DFT results

As dangling bond (backed by one As, one Ga and one In) with added O near the interface of Al$_2$O$_3$ on As-terminated In$_{0.5}$Ga$_{0.5}$As(001), depth 0.9 Å in the In$_{0.5}$Ga$_{0.5}$As, upper As-terminated (001) face against Al$_2$O$_3$, interface 1
functional: TASK
remark: one site in one model; one charge is only metastable; a lower structure may be missing; the passivant also bonds to other atoms; the same calculation in HSE06 missed its lab check
transition level above valence band of In0.5Ga0.5As (+1/0): -0.33 eV
transition level above valence band of In0.5Ga0.5As (+1/-1): -0.80 eV
transition level above valence band of In0.5Ga0.5As (0/-1): -1.26 eV

amorphous In-Ga-Zn-O (In:Ga:Zn = 2:1:3), O atom (bonded to 2 Ga and 1 Zn; 3.83 Å from the defect) at interstitial H (charge -1; as a hydroxyl; nearest metals Zn at 2.5 Å, Zn at 2.6 Å, Zn at 2.6 Å, Ga at 2.7 Å and In at 2.7 Å)
functional: r²SCAN
remark: such values missed their lab check; a learned potential made the glass; it may ionize in a larger cell; metals trap two of the electrons, and in HSE06 such forms are almost never as stable as charge +1
quadrupole coupling C_Q of ¹⁷O: 3.75 MHz
field-gradient asymmetry η: 0.47

reaction Ir(Me-amd)(CO)2* + O* → Ir(CO)2* + CH3NC(CH3)(O)NCH3* on Ir(111) precovered with 7.4 O per nm², 1.61 nm² cell, Me-amd: N,N'-dimethylacetamidinate
functional: harmonic transition-state theory on optB88-vdW//rev-vdW-DF2
remark: the same calculation in rev-vdW-DF2 missed its lab check on clean surfaces' barriers; the barrier may be too high, as the path starts above the reactants' lowest state; a lower path may have been missed; only an estimate, as no saddle converged; may be too fast, as any rise to the separated fragments isn't counted
log10 of the forward rate constant in s⁻¹ (200 °C, per site at unit coverages): -6.5
log10 of the forward rate constant in s⁻¹ (300 °C, per site at unit coverages): -2.6
log10 of the forward rate constant in s⁻¹ (400 °C, per site at unit coverages): 0.1

interstitial metal impurity, Y, in hydrogenated amorphous Si with 10 at.% H, ground-state site in each structural model, averaged over models
functional: HSE06 on r2SCAN geometries
remark: not checked against measurements; a learned potential made the glass; charge or spin leaves the guest in some cells; an electronic state is unsure
transition level above valence band (+1/0): 1.05 eV

amorphous In-Zn oxide (In:Zn = 1:2), Zn atom (bonded to 5 O; 3.75 Å from the defect) at interstitial H (charge -1; as a hydroxyl; nearest metals Zn at 2.2 Å, Zn at 2.5 Å, Zn at 2.6 Å, In at 2.8 Å and In at 2.9 Å)
functional: r²SCAN
remark: such values missed their lab check; a learned potential made the glass; it may ionize in a larger cell; metals trap two of the electrons, and in HSE06 such forms are almost never as stable as charge +1; the sign means little, as η is near 1
quadrupole coupling C_Q of ⁶⁷Zn: -12.6 MHz
field-gradient asymmetry η: 0.96

clean (001)-oriented C54 TiSi$_2$ surface, B atom (bonded to 3 C, and to Si of the surface) of intact adsorbed BMe3, 0.64 nm⁻² coverage
functional: RPBE ΔSCF on r2SCAN+rVV10 geometries
remark: not checked against measurements; the thin slab distorts; the surface is metastable, as it has a lower form; a bond of the surface opens
core-level B 1s binding-energy shift (relative to B bonded to 3 C in gaseous BMe3, after adding the adsorbate-free surface's work function): -3.74 eV

cubic ordered Ga$_{0.25}$Al$_{0.75}$P (space group P-43m), hydrogen interstitial (H$_\text{i}$), ordered alloy
functional: r²SCAN
Bader charge of the H atom (defect charge +1): -0.55 e
Bader charge of the H atom (defect charge -1): -0.78 e

Ru(0001) (clean), band of the symmetric Ru-Mo stretch of Mo bonded to two Cl and four Ru (mixed with the symmetric Mo-Cl stretch of Cl bonded to Mo and Ru; one mode per cell) at the reacting site after the step MoCl3* → MoCl2* + Cl* (earlier: MoCl5 dissociates at its bond to Cl, then the fragment gives Cl to the face), 1.0 nm² per periodic cell
functional: r2SCAN+rVV10
remark: such values missed their lab check in r2SCAN+rVV10; other bonds also changed, which the equation doesn't show; the product may have lower forms
harmonic wavenumber: 317 cm-1